Q: What does GGA-PBE give for lithium lanthanum double tungstate in I-4, #82 (remark: doubtful)?
A: The hole eff. mass (directional harmonic avg.) is 2.254 m₀.

Task: estimate the GGA-PBEsol result for Sc3TaO7 in C2221, #20 (+2% (001) biaxial strain) (remark: doubtful).
Answer: hole eff. mass (directional harmonic avg.) 1.526 m₀

Q: What does GGA-PBEsol give for KBaZrNbO6 in F-43m, #216 (+0.8% (001) biaxial strain) (remark: doubtful)?
A: The hole eff. mass (directional harmonic avg.) is 1.397 m₀.

Task: estimate the GGA-PBE result for Ca2TiPbO6 in P4/mmm, #123 (remark: doubtful).
Answer: hole eff. mass (directional harmonic avg.) 1.367 m₀

Task: estimate the AM05+U result for lead zirconate titanate 50/50 in Pmm2, #25 (remark: doubtful).
Answer: hole eff. mass (directional harmonic avg.) 0.544 m₀

Task: estimate the LDA result for Al4P3As in Amm2, #38 (+2% (001) biaxial strain).
Answer: hole eff. mass (directional harmonic avg.) 0.281 m₀

Task: estimate the r²SCAN result for lanthanum orthoniobate in P-4m2, #115.
Answer: hole eff. mass (directional harmonic avg.) 7.680 m₀

Task: estimate the GGA-PBEsol result for Ge4SSe2Te in Pm.
Answer: hole eff. mass (directional harmonic avg.) 0.506 m₀

Q: What does revPBE give for Mg4TeSeS2 in Cm, #8 (remark: doubtful)?
A: The hole eff. mass (directional harmonic avg.) is 0.711 m₀.

Task: estimate the GGA-PBE result for B3Al2Sb5 in C2.
Answer: hole eff. mass (directional harmonic avg.) 0.177 m₀

Q: What does GGA-PBE give for iron trigallide in P42/mnm, #136 (-1.5% (001) biaxial strain) (remark: doubtful)?
A: The hole eff. mass (directional harmonic avg.) is 1.156 m₀.

Task: estimate the GGA-PBE result for CsGeI2Br in Pmmm, #47 (under uniaxial strain of -1% in the [100] direction).
Answer: hole eff. mass (directional harmonic avg.) 0.359 m₀, energy relative to the unstrained structure 0.353 meV atom⁻¹ and uniaxial stress (tension positive) -0.253 GPa